Simulation summary

We ran BLYP on antifluorite Na2Se [Fm-3m] and found that its formation energy is -1.20 eV/atom. In experiments on it, the formation enthalpy is -337.7 kJ/mol (single crystal, 298.15 K, average of two measurements, solution calorimetry).
We ran PBEsol on Na2SO3 [P-3, #147] and found that its formation energy is -1.73 eV/atom. In the lab, it shows a formation enthalpy of -260.6 kcal/mol (hexagonal).
When CeCu2Si2 [I4/mmm, #139] is calculated with HSE06+D3, the formation energy is -0.71 eV/atom.
When B2 ZrIr is calculated with HSEsol, the formation energy is -0.87 eV/atom.
When TmNi2B2C [I4/mmm, #139] is calculated with vdW-DF2, the formation energy is -0.47 eV/atom.
We ran LAK on RbCuZrS3 [Cmcm, #63] and found that its formation energy is -1.50 eV/atom.
When pyrite-type RuS2 is calculated with HSE06, the formation energy is -0.80 eV/atom. In the lab, RuS2 (Pa-3) shows a formation enthalpy of -47.7 kcal/mol, or -0.689 eV/atom (laurite).
When CsLaP4O12 [P2_1, #4] is calculated with BLYP, the formation energy is -2.48 eV/atom.
We ran vdW-DF-cx on Bi2MnTe4 [R-3m, #166] and found that its formation energy is -0.16 eV/atom.
We ran HSE06 on K3B6O10Cl [R3m, #160] and found that its formation energy is -2.48 eV/atom.
When Ba3Er2P4S16 [Pbcn, #60] is calculated with BEEF-vdW, the formation energy is -1.23 eV/atom.
We ran PBEsol on Mg7Si4O14(OH)2 [C2, #5] and found that its formation energy is -2.67 eV/atom.